AMSET without the carriers' screening of phonons (r2SCAN's bands fitted to HSE06's, with spin-orbit coupling) predicts that CuGaSnSe4 (space group I-4) has a share of polar phonons in the pure crystal's scattering of holes at 600 K of 94 %, a ratio of the best axis's peak power factor with holes at 600 K by AMSET to the worst axis's at that doping of 1.0, a peak power factor with holes at 600 K by AMSET along the best axis of 19.9 μW/(cm K²), a conductivity with 10¹⁹ holes per cm³ at 600 K by AMSET of 27 S/cm and a mobility with 10¹⁹ holes per cm³ at 600 K by AMSET of 17 cm²/(V s).
AMSET without the carriers' screening of phonons (r2SCAN's bands fitted to HSE06's, with spin-orbit coupling) gives Na2ZnSiO4 (space group Pc) a share of polar phonons in the pure crystal's scattering of holes at 600 K of 85 %, a ratio of the best axis's peak power factor with holes at 600 K by AMSET to the worst axis's at that doping of 1.6, a peak power factor with holes at 600 K by AMSET along the best axis of 1.4 μW/(cm K²), a conductivity with 10¹⁹ holes per cm³ at 600 K by AMSET of 0.00 S/cm and a mobility with 10¹⁹ holes per cm³ at 600 K by AMSET of 0.0 cm²/(V s).
AMSET without the carriers' screening of phonons (r2SCAN's bands fitted to HSE06's, with spin-orbit coupling) gives 2H-silver gallate a share of polar phonons in the pure crystal's scattering of holes at 600 K of 79 %, a ratio of the best axis's peak power factor with holes at 600 K by AMSET to the worst axis's at that doping of 1.1, a peak power factor with holes at 600 K by AMSET along the best axis of 20.3 μW/(cm K²), a conductivity with 10¹⁹ holes per cm³ at 600 K by AMSET of 5 S/cm and a mobility with 10¹⁹ holes per cm³ at 600 K by AMSET of 3 cm²/(V s).
AMSET without the carriers' screening of phonons (r2SCAN's bands fitted to HSE06's, with spin-orbit coupling) gives RuTeSe (space group P213, No. 198) a share of polar phonons in the pure crystal's scattering of holes at 600 K of 95 %, a ratio of the best axis's peak power factor with holes at 600 K by AMSET to the worst axis's at that doping of 1.0, a peak power factor with holes at 600 K by AMSET along the best axis of 45.2 μW/(cm K²), a conductivity with 10¹⁹ holes per cm³ at 600 K by AMSET of 18 S/cm and a mobility with 10¹⁹ holes per cm³ at 600 K by AMSET of 11 cm²/(V s).